| Formula | Space group | Case | Theory | Remark | Result |
|---|---|---|---|---|---|
| Al₆Ga₂N₇P | P3m1 | neutral point defect V_{Al} (site 5 of 6), supercell size: 48 atoms | PBEsol | - | density of states within about 0.4 eV of the Fermi level 0.072 states/eV per atom |
| Al₃TiHf₂ (101̄0) | P6₃/mmc | 13.9 Å thick layer | r2SCAN | - | theoretical band gap 0.00 eV |
| TaWMo2Se8 | Cm | neutral Mo-on-Se antisite (site 8 of 8), 24-atom cell | r2SCAN | - | density of states within about 0.4 eV of the Fermi level 0.101 states/eV per atom |
| Al₄GaSc₃N₈ | Cm | neutral point defect Cuᵢ, supercell size: 32 atoms | optB88-vdW | - | theoretical widest gap near the Fermi level 2.165 eV; theoretical gap between filled and empty levels 0.000 eV |
| ZnY₆Se₅ (010) | C2/m | 6.1 Å thick layer | PBEsol | - | surface energy 1.02 J/m² |
| AgPd₃Ti₂ | P4/mmm | neutral point defect Heᵢ, 24-atom cell, chemical potentials of the pure elements | r2SCAN | doubtful: it includes the strain energy of another functional's geometry | defect formation energy 3.51 eV |
| WRhPt | Imm2 | (100) surface, 6.8 Å film | r2SCAN | - | work function 4.62 eV |
| Hf₃Sc₂YN₆ | C2/m | - | PBEsol | - | elastic Debye temperature 622.0 K |